r²SCAN run on low-density non-crystalline InGaZnO₄ (mass density 4.75 g/cm³), nearest metal to an H on metal at an O vacancy holding one H (charge +1) (remark: such values missed their lab check, which had only other elements; a learned potential made the glass; some sites include a lasting rearrangement of the glass) finished: mean absolute ¹¹⁵In NQCC (C_Q) for 7 sites occupied by In = 266 MHz, ¹¹⁵In nuclear quadrupole coupling constant C_Q (absolute value, minimum over 7 indium sites) = 187 MHz, largest absolute ¹¹⁵In quadrupole coupling constant C_Q among 7 sites where the atom is In = 405 MHz, 1σ width of the distribution of indium-115 quadrupolar coupling (C_Q) magnitudes over 7 In sites = 73 MHz